As measured, PbS (rocksalt, Fm-3m) at ambient pressure has a smallest direct gap of 0.41 eV (300 K, direct).
Task: estimate the DD-RSH-CAM result for PbS (lead(II) sulfide) in P21/m (at 1.5 GPa).
Answer: calculated minimum direct band gap 1.287 eV

Q: What does PBEsol give for MgRuGa in I4mm?
A: The lattice parameter a is 3.177 Å, the lattice constant c is 9.030 Å, the crystal density is 7.111 g/cm³ and the average nearest-neighbor distance ⟨d_NN⟩ is 2.591 Å.